Compound, Symmetry, System, Theory, Remark, Result
cubic MgHfNi4 intermetallic, F-43m, -, r²SCAN, -, cell volume per atom 13.0 Å3/atom
Z-phase CrTaN, P4/nmm, -, r2SCAN-L, -, average DOS within approximately ±0.2 eV of the Fermi level 0.372 states/eV per atom
Sc2Sn, P63/mmc, -, HSE06, -, lowest zone-centre optic mode frequency (negative when imaginary) 84.06 1/cm
tetragonal TiRh4 intermetallic, I4/mmm, -, PBEsol, -, E_form -0.27 eV/atom
rhombohedral InBiS2 (indium bismuth sulfide), R-3m, -, PBEsol, -, bulk modulus B0 42 GPa
hexagonal GaV4C2P, P-6m2, -, OFR2, -, cell volume per atom 11.3 Å3/atom
rhombohedral AlIn3PAs3, R3m, uniaxial [1-100] strain of -1.5%, r²SCAN, -, theoretical minimum direct band gap 0.695 eV
orthorhombic Cd4SSe2Te, Amm2, -, M05-2X, -, theoretical bandgap energy 3.37 eV
L12 Pd3Ti, Pm-3m, -, HISS, without LO-TO splitting, highest phonon wavenumber at q = 0 (without LO–TO splitting) 224 1/cm
orthorhombic Ta7Mo intermetallic, Cmmm, biaxially strained by -1.6% in the (010) plane, PBEsol, -, average DOS within approximately ±0.2 eV of the Fermi level 1.148 states/eV per atom; strain energy 8.411 meV per atom; average in-plane stress (tensile positive) -5.013 GPa
trigonal Y3PdAg2 intermetallic, P-3m1, -, r²SCAN, -, E_form -0.52 eV/atom
Pb3CdSn2Te6, Amm2, -, HISS, doubtful, theoretical bandgap energy 0.24 eV
tetragonal In2EuO4I, P4/mmm, -, HSE06, without LO-TO splitting, highest phonon wavenumber at q = 0 (without LO–TO splitting) 567 1/cm
Rh2O3(II)-type In2O3, -, biaxially strained by -3% in the (010) plane, PBEsol, -, strain energy 20.79 meV per atom; average in-plane stress (tensile positive) -9.325 GPa
rhombohedral Mg4ZnSe5 (magnesium zinc selenide), R3m, uniaxial [1-100] strain of +3%, HISS, -, theoretical minimum direct band gap 3.262 eV
rhombohedral Lu2PbBr2 (lutetium lead bromide), R-3m, at the lattice parameters of Lu2PbCl2, rVV10, without LO-TO splitting, highest phonon wavenumber at q = 0 (without LO–TO splitting) 167 1/cm
cubic Mo3Pd intermetallic, Pm-3n, -, mBEEF, -, average DOS within approximately ±0.2 eV of the Fermi level 0.945 states/eV per atom
orthorhombic Sc2InGaN4 (scandium indium gallium nitride), Cmmm, biaxially strained by +2.4% in the (100) plane, HSE06, -, theoretical minimum direct band gap 1.225 eV
orthorhombic Zn4Mg2S5Se, Pmm2, -, BEEF-vdW, -, cell volume per atom 17.9 Å3/atom
cubic Au7Si (gold silicide), Fm-3m, -, vdW-DF-cx, -, E_form 0.07 eV/atom
Al5N2As3, R3m, -, PBEsol, -, E_form -0.43 eV/atom
tetragonal AlGa2P2As, I-4m2, -, HSE06, -, theoretical bandgap energy 2.14 eV
rhombohedral Sc2Ru3Ir intermetallic, R-3m, -, PBEsol+SOC, -, average DOS within approximately ±0.4 eV of the Fermi level 0.996 states/eV per atom
monoclinic ZnCd5Se2S2Te2, Cm, -, CAM-B3LYP, -, theoretical bandgap energy 3.77 eV